Computed values

When ZrV2N (Cmmm) (at 15 GPa) is calculated with revTPSS, the electronic density of states near the Fermi level (within about 0.2 eV) is 0.868 states/eV per atom and the mean Fermi speed is 2.348 10⁵ m/s. We ran PET-OMat-S (machine-learned potential) on W4NbMo5 (P4/mmm) and found that its bulk modulus B is 260 GPa. We ran r2SCAN+rVV10 on B$_3$N$_2$As (R32) and found that its atomic volume is 13.3 Å3/atom. When Sn4CdSe2Te3 (R3m) is calculated with PBEsol, the atomic volume is 28.3 Å3/atom. We ran r2SCAN+D3(BJ)-ATM on C4H4S2 (P21) and found that its E$_f$ is 0.18 eV/atom. When BaCaAg$_2$As$_2$ (P-3m1) is calculated with r2SCAN, the calculated band gap is 0.25 eV. We ran GW (G0W0@HSE06) on AlBiSe (Pnma) and found that its calculated band gap is 1.34 eV. We ran PBEsol on HfWN$_2$ (P-6) (under biaxial strain of -1.6% in the (10-10) plane) and found that its atomic volume is 11.1 Å3/atom. We ran mTASK on NaLi$_2$Rh$_3$S$_6$ (R-3) (uniaxial strain ε = -0.8% along [0001]) and found that its harmonic mean of the directional hole effective masses is 1.195 m_0. When Sr$_2$CaB$_2$Se$_6$ (C2/m) is calculated with PBEsol, the harmonic mean of the directional hole effective masses is 0.511 m_0. We ran r2SCAN-L on cubic Heusler Mn$_3$Ga (under biaxial strain of +1% in the (111) plane) and found that its calculated band gap is 0.00 eV. As measured, unstrained Mn3Ga (tetragonal DO22, I4/mmm) has a band gap of 0 eV (a metal, no gap). We ran r2SCAN on AgBi2F8 (C2/m) (at 20 GPa) and found that its maximum first-shell bond length around fluorine is 2.995 angstrom and its ΔV/V$_0$ is -18.00 %. We ran LDA on ordered Zr$_{0.2}$Ti$_{0.8}$Se$_2$ (P-3m1) and found that its electronic density of states near the Fermi level (within about 0.4 eV) is 0.395 states/eV per atom. When L12 TaCo3 (Pm-3m) (+1.5% uniaxial strain along [111]) is calculated with PET-OMAD-S (machine-learned potential), the total energy per atom referenced to zero strain is 3.822 meV per atom and the stress along the uniaxial loading direction (positive for tension) is 6.974 GPa. When Be$_2$Ge$_2$PSbAs$_2$ (P1) (P1 chemical order, 58% hetero-pairs) is calculated with r2SCAN, the energy relative to the ordered C2 structure is 28.10 meV per atom. When AlGaS$_2$Te (Pmm2) is calculated with PET-MAD-S 1.6 (machine-learned potential), the E$_f$ is -0.90 eV/atom.